r2SCAN + T-matrix gives a Hf-on-B substitution in zinc blende BP (charge state +1, Hf relaxed off-center) (remark: not checked against measurements) a resonant frequency of phonon–defect scattering of 2.8 THz.
r2SCAN + T-matrix predicts that an In-on-Ga substitution in β-Ga₂O₃ [No. 12] (charge-neutral, on the Ga(oct) sublattice) (remark: not checked against measurements) has a resonant frequency of phonon–defect scattering of 3.1 THz.
HSE06 (partly with r2SCAN force constants) + T-matrix predicts that a Mg-on-C substitution in 4H-CSi [No. 186] (4H structure, Mg displaced from the quasi-cubic C site on relaxation, defect charge +2, 2 unpaired spins) (remark: not checked against measurements; the defect's scattering is probably a little low; a weak resonance can come from the cell's size; leaves out scattering by the defect's spin or reorientation; from a small supercell, whose images affect the defect strongly) has a resonant frequency of phonon–defect scattering of 3.4 THz.
HSE06 (partly with r2SCAN force constants) + T-matrix gives As on O's site in alpha-Al2O3 [R-3c] (charge +5, As relaxed off the site, like an interstitial beside a vacancy) (remark: not checked against measurements; the defect's scattering is probably a little low; a weak resonance can come from the cell's size; rough, as an atom is too loosely held to be harmonic) a resonant frequency of phonon–defect scattering of 1.6 THz.
PBEsol (partly with r2SCAN force constants) + T-matrix gives Zn in an interstitial position in AlN (charge state q = 0) (remark: not checked against measurements) a resonant frequency of phonon–defect scattering of 2.5 THz.
HSE06 (partly with r2SCAN force constants) + T-matrix predicts that Si in an interstitial position in AsIn (net charge +2 e) (remark: not checked against measurements; the defect's scattering is probably a little low; a weak resonance can come from the cell's size) has a resonant frequency of phonon–defect scattering of 2.8 THz.
PBEsol (partly with r2SCAN force constants) + T-matrix predicts that a F-on-P substitution in InP (charge state +2, F relaxed off-center) (remark: not checked against measurements; the defect's scattering is probably a little low; a weak resonance can come from the cell's size; rough, as an atom is too loosely held to be harmonic) has a resonant frequency of phonon–defect scattering of 0.97 THz.
r2SCAN + T-matrix gives a substitutional Ni impurity in cubic C [No. 227] (q = +1, 1 unpaired spin) (remark: not checked against measurements; leaves out scattering by the defect's spin or reorientation; rough, as its spin state depends on the k-points; rough, as a distortion around the defect is nearly unstable) a resonant frequency of phonon–defect scattering of 2.8 THz.
r2SCAN + T-matrix predicts that a Zn-on-Si substitution in zinc blende GeSi [No. 216] (modeled as ordered, charge state q = -2) (remark: not checked against measurements; the real, disordered material conducts heat much less well) has a resonant frequency of phonon–defect scattering of 2.3 THz.
PBEsol (partly with r2SCAN force constants) + T-matrix gives Pt in an interstitial position in Si (charge state q = 0) (remark: not checked against measurements; from a small supercell, whose images affect the defect strongly; rough, as an atom is too loosely held to be harmonic; rough, as it relaxed to another structure than r2SCAN's; that move may be an artifact of one k-point; rough, as its distortion may be an artifact of one k-point) a resonant frequency of phonon–defect scattering of 0.87 THz.
r2SCAN + T-matrix gives an Ag-on-Ga substitution in AsGa (net charge -2 e) (remark: not checked against measurements; the defect's scattering is probably a little low; a weak resonance can come from the cell's size) a resonant frequency of phonon–defect scattering of 1.6 THz.
PBEsol (partly with r2SCAN force constants) + T-matrix gives an As-on-Si substitution in β-N₄Si₃ (net charge -1, off-centre As in the optimised geometry, akin to an interstitial with an adjacent vacancy) (remark: not checked against measurements; the defect's scattering is probably a little low; a weak resonance can come from the cell's size; this method makes the pure crystal's conductivity far too high) a resonant frequency of phonon–defect scattering of 4.0 THz.
HSE06 (partly with r2SCAN force constants) + T-matrix gives As on Zn's site in wurtzite ZnO [P63mc] (charge +3) (remark: not checked against measurements; the defect's scattering is probably a little low; a weak resonance can come from the cell's size) a resonant frequency of phonon–defect scattering of 2.2 THz.
PBEsol (partly with r2SCAN force constants) + T-matrix gives Ge on P's site in zinc-blende AlP [F-43m] (charge -1) (remark: not checked against measurements; the defect's scattering is probably a little low; a weak resonance can come from the cell's size) a resonant frequency of phonon–defect scattering of 2.6 THz.
PBEsol (partly with r2SCAN force constants) + T-matrix gives F in an interstitial position in zinc blende BN (net charge +1 e) (remark: not checked against measurements; the defect's scattering is probably a little low; a weak resonance can come from the cell's size; from a small supercell, whose images affect the defect strongly) a resonant frequency of phonon–defect scattering of 4.4 THz.
r2SCAN + T-matrix predicts that the oxygen monovacancy (V_O) in cassiterite (O₂Sn) (charge state q = 0) (remark: not checked against measurements; a lower structure may have been missed; this charge state may not be the stable one) has a resonant frequency of phonon–defect scattering of 1.9 THz.
r2SCAN + T-matrix gives a B-on-Zn substitution in SeZn (net charge +1 e) (remark: not checked against measurements; the defect's scattering is probably a little low; a weak resonance can come from the cell's size) a resonant frequency of phonon–defect scattering of 3.1 THz.
HSE06 (partly with r2SCAN force constants) + T-matrix gives O in an interstitial position in GaP (charge state q = 0) (remark: not checked against measurements; rough, as an atom is too loosely held to be harmonic) a resonant frequency of phonon–defect scattering of 1.4 THz.